Calculated properties

crystal & method & remark & result \\
\hline
Pnma Ni2Si(101) on I-42d CuInSe2(110) & r2SCAN+rVV10 with HSE06 band edges & this method failed a lab check: a barrier's change between two metals on one substrate & φ$_{Bn}$ -0.230 eV; φ$_{Bp}$ 0.971 eV \\
P63/mmc C(0001) on I-42d CaGeN2(110) & r2SCAN+rVV10 with HSE06 band edges & this method failed a lab check: a barrier's change between two metals on one substrate & φ$_{Bn}$ 3.47 eV; φ$_{Bp}$ 0.539 eV \\
Ca$_5$Ge$_3$ deposited on Si(110) & r2SCAN with HSE06 band edges & - & φ$_{Bn}$ 0.606 eV; φ$_{Bp}$ 0.513 eV \\
Cmcm ZrSi(111) on R-3m RbSmSe2(10-14) & r2SCAN+rVV10 with HSE06 band edges & this method failed a lab check: a barrier's change between two metals on one substrate; 4f levels left out & φ$_{Bn}$ 0.845 eV; φ$_{Bp}$ 1.67 eV \\
Fm-3m Ag(111) on F-43m CuCl(110) & r2SCAN+rVV10 with HSE06 band edges & this method failed a lab check: a barrier's change between two metals on one substrate & φ$_{Bn}$ 1.48 eV; φ$_{Bp}$ 0.881 eV \\
Si$_3$N$_4$(10$\bar{1}$0) [P6$_3$/m] covered by Cu$_3$Al(021) [Pmmn] & r2SCAN+rVV10 with HSE06 band edges & this method failed a lab check: a barrier's change between two metals on one substrate & φ$_{Bn}$ 3.63 eV; φ$_{Bp}$ 2.16 eV \\
Ru$_2$Si deposited on In$_2$AsP(110) & r2SCAN with HSE06 band edges & this method failed a lab check: a barrier's change between two contacts on one III–V crystal; this method failed a lab check: a barrier's change between two nitrides or other such compounds on Si or Ge & φ$_{Bn}$ -0.226 eV; φ$_{Bp}$ 0.977 eV \\
Pm-3m Fe4N(100) on C2/m Gd3BiO3(100) & r2SCAN+rVV10 with HSE06 band edges & this method failed a lab check: a barrier's change between two metals on one substrate; 4f levels left out & φ$_{Bn}$ 0.722 eV; φ$_{Bp}$ -0.100 eV \\
Rh(111)/fluorite-type ThO$_2$(110) & r2SCAN+rVV10 with HSE06 band edges & - & φ$_{Bn}$ 3.57 eV \\
Fm-3m Ni(100) on Fm-3m CaO(100) & r2SCAN+rVV10 with HSE06 band edges & this method failed a lab check: a barrier's change between two metals on one substrate & φ$_{Bn}$ 2.12 eV; φ$_{Bp}$ 3.19 eV \\
SiSe$_2$(010) [Ibam] covered by NbAs(101) [I4$_1$md], lattice match 2 & r2SCAN+rVV10 with HSE06 band edges & this method failed a lab check: a barrier's change between two metals on one substrate & φ$_{Bn}$ 0.936 eV; φ$_{Bp}$ 1.72 eV \\
Pm-3m Fe4N(100) on Pm-3m SrTiO3(100) & r2SCAN+rVV10 with HSE06 band edges & this method failed a lab check: a barrier's change between two metals on one substrate & φ$_{Bn}$ 0.513 eV; φ$_{Bp}$ 2.82 eV \\
BaCu$_4$S$_3$(021) [Cmcm] covered by HfSiS(001) [P4/nmm] & r2SCAN+rVV10 with HSE06 band edges & this method failed a lab check: a barrier's change between two metals on one substrate & φ$_{Bn}$ 0.448 eV; φ$_{Bp}$ 0.419 eV \\
Al deposited on InGaP$_2$(001) & r2SCAN with HSE06 band edges & this method failed a lab check: a barrier's change between two contacts on one III–V crystal; this method failed a lab check: a barrier's change between two nitrides or other such compounds on Si or Ge & φ$_{Bn}$ 0.855 eV; φ$_{Bp}$ 0.879 eV \\
BaHI(001) [P4/nmm] covered by Nb$_3$S$_4$(11$\bar{2}$0) [P6$_3$/m] & r2SCAN+rVV10 with HSE06 band edges & this method failed a lab check: a barrier's change between two metals on one substrate & φ$_{Bn}$ 1.56 eV; φ$_{Bp}$ 1.93 eV \\
Rb$_2$SnCl$_6$(111) [Fm$\bar{3}$m] covered by Ir(111) [Fm$\bar{3}$m] & r2SCAN+rVV10 with HSE06 band edges & this method failed a lab check: a barrier's change between two metals on one substrate & φ$_{Bn}$ 0.913 eV; φ$_{Bp}$ 2.86 eV \\
I41/amd YSi2(101) on P4/nmm BiOF(001) & r2SCAN+rVV10 with HSE06 band edges & this method failed a lab check: a barrier's change between two metals on one substrate & φ$_{Bn}$ 0.525 eV; φ$_{Bp}$ 3.68 eV \\
P-6m2 WC(11-20) on Pmc21 ScAlN2(100) [wurtzite (11-20)] & r2SCAN+rVV10 with HSE06 band edges & this method failed a lab check: a barrier's change between two metals on one substrate & φ$_{Bn}$ 0.963 eV; φ$_{Bp}$ 3.25 eV \\
Mo deposited on Ge(110) & r2SCAN with HSE06 band edges & - & φ$_{Bn}$ 0.493 eV; φ$_{Bp}$ 0.160 eV \\
Fm-3m Cu(100) on R3c LiNbO3(11-20), fit 2 & r2SCAN+rVV10 with HSE06 band edges & this method failed a lab check: a barrier's change between two metals on one substrate & φ$_{Bn}$ 0.727 eV; φ$_{Bp}$ 4.31 eV \\
SrGa$_4$O$_7$(110) [C2/c] covered by ScAs(100) [Fm$\bar{3}$m] & r2SCAN+rVV10 with HSE06 band edges & this method failed a lab check: a barrier's change between two metals on one substrate & φ$_{Bn}$ 0.480 eV; φ$_{Bp}$ 3.89 eV \\
NiSi$_2$ deposited on Ge(001) & r2SCAN with HSE06 band edges & - & φ$_{Bn}$ 0.586 eV; φ$_{Bp}$ 0.0668 eV \\
In$_4$Sn$_3$O$_{12}$(001) [P$\bar{1}$] covered by Ta(111) [Im$\bar{3}$m] & r2SCAN+rVV10 with HSE06 band edges & this method failed a lab check: a barrier's change between two metals on one substrate & φ$_{Bn}$ -0.387 eV; φ$_{Bp}$ 3.17 eV \\
Y deposited on BAs(001) & r2SCAN with HSE06 band edges & this method failed a lab check: a barrier's change between two contacts on one III–V crystal; this method failed a lab check: a barrier's change between two nitrides or other such compounds on Si or Ge & φ$_{Bn}$ 1.10 eV; φ$_{Bp}$ 0.657 eV \\